Calculated properties

crystal; space group; case; method; remark; net μ_spin per cell [μB]; maximum atom-resolved spin moment [μB]
CdHgSTe; #156; P atom occupying a S lattice site (next to 1 Cd and 3 Hg), 1 of 8 replaced; DFT-PBEsol; doubtful: the moment doesn't fit the electron count, so bands are partly filled on this k-mesh; 0.509; 0.051
BiSbSe3; -; Ti atom occupying a Bi lattice site in a sheet, 1 of 4 replaced; DFT-PBE; doubtful: the moment doesn't fit the electron count, so bands are partly filled on this k-mesh; 0.778; 0.573
boron nitride; -; neutral missing N atom in a sheet, 32-atom simulation cell; RPBE; -; 1; 0.099
SnGeSiN4; #11; B atom occupying a Ge lattice site, 25% B-doped; DFT-PBE; -; 0.999; 0.210
Ge5Si; #186; neutral missing Ge atom (site 5 of 5), 48-atom simulation cell; DFT-PBE; doubtful; 0.222; 0.044
zinc-blende gallium monoarsenide; #216; Fe atom occupying a Ga lattice site, 1 of 16 replaced; DFT-PBE; doubtful: the moment doesn't fit the electron count, so bands are partly filled on this k-mesh; 3.889; 2.945
ordered Ga0.75Al0.25N; #6; Si atom occupying a N lattice site (site 3 of 4), 1 of 16 replaced; DFT-PBE; doubtful: the moment doesn't fit the electron count, so bands are partly filled on this k-mesh; 0.860; 0.141
Hf2TiSnO8; #3; As atom occupying an O lattice site (site 4 of 4), 1 of 32 replaced; DFT-PBE; -; 1; 0.269
aluminium nitride; #216; neutral H at an interstitial site, 54-atom simulation cell; PBE+D3(BJ); doubtful; 0.000; 0.000
Mg2GaAl3O8; #166; neutral Ga-on-Mg antisite, 28-atom simulation cell; DFT-PBEsol; doubtful; 0.152; 0.019
orthorhombic lanthanum orthotantalate; -; Hf atom occupying a Ta lattice site, 1 of 4 replaced; DFT-PBEsol; -; 0.998; 0.090
ordered Ge0.5Si2.5N4; #6; C atom occupying a N lattice site (site 1 of 8), 1 of 24 replaced; DFT (LDA); -; 1; 0.224
GaAlB4N6; P3m1; Ge substituting for Al, 1 in 4; DFT (LDA); -; 1; 0.351
half-Heusler lithium zinc phosphide; -; neutral P-on-Zn antisite, 24-atom simulation cell; DFT (r2SCAN); doubtful; 0.334; 0.050
InGa2Al2N5; Cm; C substituting for N (site 5 of 5), 10% C; DFT-PBEsol; doubtful: the moment doesn't fit the electron count, so bands are partly filled on this k-mesh; 0.875; 0.250
Cd2Zn5O7; #160; N atom occupying an O lattice site (site 5 of 7), 14.3% N-doped; DFT (r2SCAN); doubtful; 0.356; 0.178